Q: What does PBE give for hexagonal Mn₃Ir (space group P6₃/mmc) (uniaxial strain ∥ [11̄00]: -2.25%)?
A: The D(E) averaged from about 0.2 eV below to about 0.2 eV above E_F is 1.104 states/eV per atom, the strain-induced change in total energy is 7.309 meV/atom and the uniaxial stress (+ tensile, − compressive) is -9.250 GPa.

Task: estimate the r2SCAN result for tetragonal YScPb (space group I4/mmm) (-0.75% (001) biaxial strain).
Answer: D(E) averaged from about 0.2 eV below to about 0.2 eV above E_F 1.178 states/eV per atom, strain-induced change in total energy 1.346 meV/atom and average in-plane normal stress (+ tensile, − compressive) -1.095 GPa

Q: What does PBEsol give for tetragonal Mg₂PdZn (space group P4/mmm) (uniaxial strain ∥ [110]: -2%)?
A: The D(E) averaged from about 0.2 eV below to about 0.2 eV above E_F is 0.313 states/eV per atom and the uniaxial stress (+ tensile, − compressive) is -2.252 GPa.

Task: estimate the PBEsol result for tetragonal Re₂CuGa (space group P4/mmm) (fixed Re₂AgGa cell).
Answer: D(E) averaged from about 0.2 eV below to about 0.2 eV above E_F 0.653 states/eV per atom and average Fermi velocity 3.973 10⁵ m/s

Q: What does PBE+D3(BJ) give for monoclinic SnPtSe₄ (space group C2/m) (+1.2% (100) biaxial strain)?
A: The D(E) averaged from about 0.2 eV below to about 0.2 eV above E_F is 0.165 states/eV per atom, the strain-induced change in total energy is 2.314 meV/atom and the average in-plane normal stress (+ tensile, − compressive) is 1.300 GPa.

Q: What does r2SCAN give for tetragonal Sr₂TiRuO₆ (space group P4/mmm) (fixed Ba₂TiRuO₆ cell)?
A: The D(E) averaged from about 0.2 eV below to about 0.2 eV above E_F is 0.136 states/eV per atom and the largest atomic spin magnetic moment is 1.156 Bohr magnetons.

Q: What does PBE+SOC give for C15 CaNi₂ (pressurized to 1.5 GPa)?
A: The D(E) averaged from about 0.2 eV below to about 0.2 eV above E_F is 0.912 states/eV per atom.

Q: What does PBEsol+D3(BJ) give for trigonal HgSnSe₃ (space group P3m1) (uniaxial strain ∥ [112̄0]: +1.2%)?
A: The D(E) averaged from about 0.2 eV below to about 0.2 eV above E_F is 0.518 states/eV per atom.